First-principles data

| Compound | Symmetry | Case | Theory | Remark | Formation energy [eV] |
|---|---|---|---|---|---|
| Zn6SeTe5 | Pm | neutral Zn-on-Te antisite (site 2 of 5), 24-atom cell, from the pure elements | r²SCAN+SOC | doubtful: it includes the strain energy of another functional's geometry | 3.59 |
| GaAlP2 | P2/m | neutral phosphorus vacancy defect (Vac_P) (next to 2 Al, 1 Ga and 1 P), relative to the pure elements, supercell of 48 atoms | r2SCAN meta-GGA | - | 2.91 |
| BaUSi2O8 | Cmcm | neutral oxygen vacancy defect (Vac_O) (site 3 of 5), relative to the pure elements, supercell of 24 atoms | DFT (PBEsol) | - | 3.91 |
| HfI4 | P-1 | neutral hafnium vacancy defect (Vac_Hf), Hf-rich case, periodic cell with 30 atoms | HSE06+D3(BJ) | doubtful: it includes the strain energy of another functional's geometry | 6.53 |
| CrMnCoSi | F-43m | neutral Cr-on-Co antisite, 32-atom cell, from the pure elements | r2SCAN meta-GGA | doubtful: the cell may not be fully relaxed | 0.46 |
| Ti4MoAl3 | Cm | neutral Mo-on-Al antisite (next to 4 Al, 2 Mo and 6 Ti), 32-atom cell, from the pure elements | vdW-DF2 | doubtful: it includes the strain energy of another functional's geometry | 0.91 |
| BaZn3Ga4 | P4/mmm | neutral barium vacancy defect (Vac_Ba), relative to the pure elements, supercell of 32 atoms | r²SCAN+SOC | doubtful: it includes the strain energy of another functional's geometry | 3.46 |
| Sc2FeAl4Si2 | I4/mmm | neutral Al vacancy, 36-atom cell, from the pure elements | r²SCAN-L | doubtful: it includes the strain energy of another functional's geometry | 2.19 |